r²SCAN run on Sr2SnO4 (space group No. 64), Re replacing Sn, 1-in-4 replacement finished: substitutional energy = 1.1 eV
GAM run on alpha-Co2Si finished: average DOS within approximately ±0.4 eV of the Fermi level = 0.938 states/eV per atom, degree of spin polarisation around EF = -50.46 %, largest local magnetic moment (spin contribution) = 1.018 μ_B
GGA-PBEsol run on Hf2MnIr2NiAl2 (space group P-4m2) finished: average DOS within approximately ±0.4 eV of the Fermi level = 0.558 states/eV per atom
DD-RSH-CAM run on Cs2CdPb (space group No. 63) finished: calculated maximum gap around the Fermi energy = 0.636 eV, calculated HOMO-LUMO energy gap ΔEHL = 0.636 eV
HSE06 run on (110) NiAu2 surface (space group No. 139), thickness t = 8.0 Å finished: calculated Eg = 0.0 eV
LDA run on (10-11) Ir surface (space group No. 166), thickness t = 11.7 Å finished: work function Φ = 5.8 eV; vs expt.: Ir (phase not stated): work function 5.4 eV (value at 0 K, vacuum thermionic emission)
GGA-PBEsol run on V4MoIr5 (space group P4/mmm), (110) surface, 3.9 Å film (remark: doubtful) finished: average DOS within approximately ±0.2 eV of the Fermi level = 1.210 states/eV per atom
SevenNet-0 (machine-learned potential) run on Pt5In (space group No. 189), Fe replacing Pt (next to 2 In and 10 Pt), 1-in-30 replacement finished: substitutional energy = -0.1 eV
r²SCAN run on SrTa2O6 (space group No. 12) finished: ΔHf = -3.2 eV atom⁻¹
HSE06 run on (110) Hf4MoPd surface (space group No. 123), thickness t = 7.0 Å (remark: doubtful: it includes the strain energy of another functional's geometry) finished: surface energy = 1.8 J/m^2
HSE06 run on (10-10) Ca2Mg3Ir surface (space group No. 194), thickness t = 5.1 Å (remark: doubtful) finished: average DOS within approximately ±0.2 eV of the Fermi level = 0.572 states/eV per atom
r²SCAN+D3(BJ)-ATM run on ordered MoS0.5Se0.5Te, Cl replacing Se in a sheet, 1-in-6 replacement (remark: doubtful: it includes the strain energy of another functional's geometry) finished: substitutional energy = 0.7 eV
r²SCAN run on PdAu3Ag5Sn3 (space group No. 156), Pt replacing Pd, 1-in-4 replacement finished: substitutional energy = 0.1 eV
r²SCAN run on Li2RaSiS4 (space group No. 121) finished: conduction-band effective mass = 0.45 m₀
BEEF-vdW run on ordered Ta1.5Nb1.5Co2Cu (space group No. 139) (remark: doubtful: it includes the strain energy of another functional's geometry) finished: Ta3Co2Cu–Nb3Co2Cu mixing energy (P4/mmm endmembers as reference) = 0.428 meV/atom
GGA-PBEsol run on Ca5Ir3O12 (space group No. 189), Mn replacing Ir, 1-in-6 replacement (remark: doubtful: the cells may be in different spin or electronic states, so their differences needn't come from the stated change) finished: substitutional energy = -2.7 eV
r²SCAN+rVV10 run on Mg2Cd3S4Te (space group R3m), (11-20) surface, 8.3 Å film finished: surface energy = 0.5 J/m^2
LDA run on (100) AgAlS2 surface (space group No. 33), thickness t = 13.2 Å (remark: doubtful: it includes the strain energy of another functional's geometry) finished: surface energy = 0.6 J/m^2
r²SCAN+SOC run on (100) ordered In0.8Ga0.2As surface (space group No. 82), thickness t = 14.2 Å (remark: doubtful: it includes the strain energy of another functional's geometry) finished: surface energy = 0.9 J/m^2
GGA-PBEsol run on YFeSi (space group No. 129) finished: average DOS within approximately ±0.4 eV of the Fermi level = 0.942 states/eV per atom
HSE06 run on (110) Sc3Pd2 surface (space group No. 123), thickness t = 6.9 Å finished: calculated Eg = 0.0 eV
GGA-PBEsol run on Sr2PtNSb (space group No. 123), neutral N vacancy, supercell size: 30 atoms, reference: pure elements finished: defect formation energy = 2.3 eV
r²SCAN-L run on Mo2RhPt (space group P4/mmm), neutral B interstitial, 32-atom cell finished: average DOS within approximately ±0.4 eV of the Fermi level = 0.748 states/eV per atom
GGA-PBEsol run on (111) Ni6BSn2 surface (space group No. 225), thickness t = 17.4 Å finished: work function Φ = 4.9 eV